We ran PBEsol + dilute-defect thermodynamics on NbSi$_{2}$ (P6$_{2}$22) (0.2 at.% Si-rich) (remark: the same calculation in r2SCAN missed its lab check on diffusion in compounds; a lower path may exist) and found that its c-axis effective activation energy for diffusion mediated by Nb vacancies at 300 °C, E$_{f}$ + E$_{m}$ is 5.14 eV, its apparent c-axis diffusion activation energy at 300 °C, Si antisite–vacancy complex mechanism, formation plus migration is 4.23 eV and its total effective activation energy along c for diffusion by vacancy pairs (divacancies) at 300 °C, formation plus migration is 6.10 eV.